B4GdMn in Pbam, (2 1 1) surface by r2SCAN -> r2SCAN molecular adsorption energy of NH3 -1.00 eV
BiMn15Ni16 in Fm-3m by r2SCAN -> E_form -0.2 eV/atom
TaMo2O6 in P42/mnm by HSE06 -> net magnetic moment μ 0.0 μB per atom
Rb3Sn4 in Immm by r2SCAN -> net magnetic moment μ 0.0 μB per atom
Np3Te4 in I-43d by r2SCAN+rVV10 -> highest magnetic moment on any atom 4.01 μ_B, magnetization 0.72 T, absolute DOS spin polarization at E_F 99 %, energy advantage of parallel spin alignment over the best alternative arrangement 31 meV per magnetic atom
In2NaPSe2 in I-4m2, (1 1 8) surface by r2SCAN+rVV10 -> surface energy per unit area 0.6 J/m^2
Mg2O5Te in Cmcm, (1 0 0) surface by r2SCAN -> surface energy per unit area 0.9 J/m^2
ZrNbB3 in Cmcm by r2SCAN -> net magnetic moment μ 0.0 μB per atom
double perovskite Ba2MnMoO6 by r2SCAN -> net magnetic moment μ 0.0 μB per atom
C5Hf4Ti in R-3m, (10-110) surface, slab: large by r2SCAN -> r²SCAN adsorption energy of F -0.987 eV
ZrGeO4 in I41/a, (001) surface by r2SCAN -> r2SCAN molecular adsorption energy of H2 -0.08 eV
joséite-A (Bi4S2Te), (0001) surface by rev-vdW-DF2 -> surface energy per unit area 0.2 J/m^2
GeTe3Tl3 in P-1 by G0W0 from r2SCAN (with r2SCAN's spin-orbit coupling added) -> calculated energy of the minimum direct gap above E_g in G₀W₀ with SO coupling 0.04 eV
CrPt2 in P4/mmm by r2SCAN -> calculated band gap 0.0 eV
La5Pt4 in C2/m by r2SCAN -> bulk modulus K 47 GPa
Pb5Bi2S8 in Cmcm, (130) surface by r2SCAN -> surface energy per unit area 0.3 J/m^2